HSEsol run on ordered Cd0.5Zn0.5Te (space group P3m1, #156), Tl replacing Cd, 1 in 9 finished: maximum local spin moment = 0.149 μB
DFT (PBEsol) run on CoMg3Si2O8 (space group Pmc2_1, #26) finished: maximum local spin moment = 2.592 μB
DFT (PBE) run on FeCr3Co2O8 (space group R-3m, #166) (remark: not the ground state) finished: maximum local spin moment = 2.832 μB, energy of mixing ΔE_mix (reference states: CoFe2O4 and CoCr2O4, both in space group Fd-3m) = 6.282 meV atom⁻¹
DFT (PBEsol) run on ScHo3N4 (space group Pm-3m, #221) (remark: not the ground state) finished: maximum local spin moment = 3.856 μB